GaIn$_4$N$_2$As$_3$ (R3m) by PET-OMat-S (machine-learned potential) (remark: without LO-TO splitting) -> maximum zone-center phonon frequency (no LO-TO splitting) 495 cm⁻¹
CoAgO$_2$ (R$\bar{3}$m), in the unit cell of NaCoO$_2$ by GGA-PBEsol -> C33 329.3 GPa, C44 7.18 GPa, Poisson's ratio (Hill) 0.453
ErNi2Ge (Pnma) by GGA-PBE -> unit-cell parameter a 7.052 angstrom, b lattice parameter 6.511 angstrom, lattice constant c 5.457 angstrom
PbB$_2$SnO$_6$ (R$\bar{3}$) by r²SCAN (remark: doubtful: it includes the strain energy of another functional's geometry) -> heat of formation -2.18 eV/atom